[HSE06//r²SCAN+rVV10] initially bare β-Si3N4(10-10), after adsorbing 2.3 HBr per nm², 1.32 nm² cell (remark: a rebuilt layer, which a real surface needn't reach): shift of the vacuum level from the unmodified surface (against the potential deep in the slab) = -0.47 eV
[rev-vdW-DF2//r²SCAN+rVV10] GaN(0001) with 75% of the surface Ga atoms terminated by NH₂ and 25% by NH₃, after replacement of 5.7 NH₂/nm² with Br, 1.05 nm² slab cell (remark: a rebuilt layer, which a real surface needn't reach; the polar slab has an unscreened field): shift of the vacuum level from the unmodified surface (against the potential deep in the slab) = 1.70 eV
[rev-vdW-DF2//r²SCAN+rVV10] OH-covered m-ZrO₂(001) with 7.5 nm⁻² bridge-bonded OH, after one-for-one F-for-OH exchange of 7.5 OH nm⁻², 1.07 nm² slab cell: shift of the vacuum level from the unmodified surface (against the potential deep in the slab) = 0.87 eV
[rev-vdW-DF2//r²SCAN+rVV10] originally adsorbate-free Si(100) with buckled dimer rows in p(2×2) order, with 3.4 I nm⁻² added by adsorption, 1.18 nm² slab cell (remark: r2SCAN+rVV10 missed its lab check on level shifts): shift of the vacuum level from the unmodified surface (against the potential deep in the slab) = 0.15 eV
[rev-vdW-DF2//r²SCAN+rVV10] Ge(111):H (one H per top Ge atom) after 7.2 nm⁻² of the H is displaced by Cl, 1.25 nm² slab cell (remark: r2SCAN+rVV10 missed its lab check on level shifts): shift of the vacuum level from the unmodified surface (against the potential deep in the slab) = 1.60 eV
[HSE06//r²SCAN+rVV10] initially bare diamond(100), with symmetric dimers (2×1), after adsorbing 15.8 HF per nm², 1.01 nm² slab cell (remark: r2SCAN+rVV10 missed its lab check on level shifts; r2SCAN+rVV10's magnetism here may be an artefact): shift of the vacuum level from the unmodified surface (against the potential deep in the slab) = 0.21 eV